Calculations on HfTaS2Se2 (space group C2/m) with r2SCAN+rVV10+SOC yield a density of states within about 0.2 eV of the Fermi level of 0.372 states/eV per atom.
With PBEsol+U+SOC, we obtain for EuNiSi2 (space group Cmcm) (remark: not the ground state) a density of states within about 0.2 eV of the Fermi level of 0.497 states/eV per atom, a largest spin moment on one atom of 6.600 μB and a largest orbital moment on one atom, in size of 0.128 μB.
With GGA-PBEsol, we obtain for a slab model of the (010) surface of CaZr5N6 (about 15 Å thick ({110} on the underlying cubic axes), with As for the outermost N) a density of states within about 0.2 eV of the Fermi level of 0.380 states/eV per atom.
With HSE, we obtain for the (001) surface plane of Pt3AgCu8 (space group C2/m) (12.8 Å film) (remark: doubtful) a density of states within about 0.2 eV of the Fermi level of 0.236 states/eV per atom.